First-principles data

According to HSE, tricalcium dinitride (R-3c) has a computed band gap of 1.7 eV. As measured, Ca3N2 (α, anti-bixbyite, Ia-3) has a band gap of 1.55 eV. At the r²SCAN level, Yb2NiSi (Amm2) shows a computed band gap of 0.0 eV. According to r2SCAN+rVV10, Sr2CuAlO4 (P4/mmm) has a computed band gap of 2.1 eV. At the HSE level, AgBaF4 (I4/mcm) shows a computed band gap of 3.1 eV. At the HSE level, AuI (P42/ncm) shows a computed band gap of 3.5 eV. At the r2SCAN+U level, caesium uranate (I4/mmm) shows a computed band gap of 2.4 eV. At the DD-r2SCANH with spin-orbit coupling level, digallium tetrabromide (Pnna) shows a computed band gap of 4.7 eV. According to HSE, YBiAl2O6 (Pmc2_1) has a computed band gap of 4.5 eV.